Calculated properties

reaction Ru(acac)2* + H* → Ru(acac)* + Hacac* on Al-terminated RuAl(100), Hacac: acetylacetone (enol), acac: acetylacetonate; RPBE//rev-vdW-DF2 (remark: only an estimate, as no saddle converged); activation barrier from the separately adsorbed reactants 2.16 eV
clean Pt(111), reaction HfCp2Me2 → Hf(C5H5)Me2* + C5H5* (HfCp2Me2 = bis(cyclopentadienyl)dimethylhafnium), simulation cell cross-section 1.07 nm²; optB88-vdW//r2SCAN+rVV10 (remark: r2SCAN+rVV10 missed its lab check on barriers; a higher saddle may lie on the way; its electronic state is in doubt); transition-state energy (relative to the separated reactants) -1.56 eV
dicobalt hexacarbonyl tert-butylacetylene adsorbed on bare MgO(100), coverage 0.71 per nm², intact; HSE06-D3//r2SCAN+rVV10 (remark: not checked against measurements); adsorption energy (negative if bound) -1.40 eV
gaseous SeOF2, name: difluorooxoselenium; r2SCAN-D4//ωB97X-D3(BJ) (remark: this method's mean absolute error is over its lab check's limit); adiabatic electron affinity 2.04 eV
gaseous In(iPr)3⁺, doublet, cation of: triisopropylindium; ωB97X-D3(BJ); shortest In-C distance (center to ligand) 2.126 Å; longest In-C distance (center to ligand) 2.514 Å; smallest C-In-C angle 98 degrees; largest C-In-C angle 161 degrees
gas-phase ion-pair formation e⁻ + As(iPr)Cl2 → As(iPr)Cl⁺ + Cl⁻ + e⁻; CCSD(T)//ωB97X-D3(BJ) (remark: not checked against measurements); thermochemical threshold energy at 0 K 7.76 eV
the gas-phase dissociative electron attachment e⁻ + Zn(OAc)2 → Zn(OAc)⁻ (rearranged) + OAc; PBE0-D3(BJ)//ωB97X-D3(BJ) (remark: not checked against measurements); thermochemical threshold energy at 0 K 2.48 eV
amorphous Ga-Zn-O with Ga:Zn = 2:1, H atom (neighbours Ga at 1.64 Å (which has 3 O), Ga at 1.87 Å (4 O); nearest O at 2.50 and 2.59 Å) at an O vacancy holding one H (charge +1; as H on metal; the missing O was bonded to 3 Ga; nearest metals Ga at 1.8 Å, Ga at 2.0 Å, Ga at 2.3 Å, Ga at 3.3 Å and Zn at 3.4 Å); r2SCAN (remark: such values missed their lab check, which had only other elements; a learned potential made the glass); quadrupole coupling C_Q of ²H 0.079 MHz; field-gradient asymmetry η 0.22
reaction [PtCl3(H2O)]⁻(aq) ⇌ [PtCl3(OH)]²⁻(aq) + H⁺(aq); r2SCAN-D4/SMD//B3LYP-D4 with 12 explicit outer waters (remark: the same calculation in ωB97M-V/SMD missed its lab check; the method's mean absolute error on like measurements is 2.6 log units); pKa at 25 °C 7.5
wurtzite AlN containing 8.33 at.% yttrium relative to total cations, fully relaxed, single Al44Y4N48 SQS; HSE06; longitudinal sound speed along c at open circuit 10.09 km/s
aqueous-phase scission of the boron–oxygen bond in B(OH)2-OB(OH)2 (a molecular model for B2O3) by H3PO4, associative attack at 1 molar etchant, with 3 more water molecules included explicitly; ωB97M-V/C-PCM//B3LYP-D4 (remark: this method missed its lab check; in ωB97M-V/SMD it lies below a neighboring minimum, so is no barrier from that side); Gibbs energy of the second transition state relative to the separated reactants (H transfer, 25 °C) 44.7 kJ/mol
Si₂O≡Si• centre near the interface of SiO2 on Si0.75Ge0.25(001) pseudomorphically strained to Si, 0.7 Å into the Si0.75Ge0.25 from interface 2, total charge 0, reaction: Si• + H2O → Si-OH + H; r2SCAN+rVV10 (remark: one path at one site in one model; the released atom ends up bonded, not free; not checked against measurements); energy of the initial state relative to the neutral dangling bond alone and H2O in the gas 0.60 eV; energy of the transition state relative to the neutral dangling bond alone and H2O in the gas 0.68 eV; energy of the final state relative to the neutral dangling bond alone and H2O in the gas -0.49 eV